Simulation summary

NiAs-type MgPo in P63/mmc
functional: r²SCAN
calculated direct gap E$_g$^dir: 0.88 eV

Mn$_2$Pd$_5$Cu in Cmmm, orthorhombic, gap: HSE06
functional: Meep, on r2SCAN
mask ΔBF between two pitches: 13.0 nm
contrast of the reticle's dense line/space pattern: 94.1 %

Ti$_3$V$_2$Ge$_3$ in P6$_3$/mcm, hexagonal, gap: HSE06
functional: PBEsol, with independent particles
layer thickness d (OD = 3, λ = 193 nm): 41 nm
index of refraction of the film at 193 nm: 2.27
Im(ñ) of the film at 193 nm: 2.52

Na$_3$LaO$_3$ in Pm$\bar{3}$m, cubic
functional: r²SCAN
formation energy: -2.23 eV/atom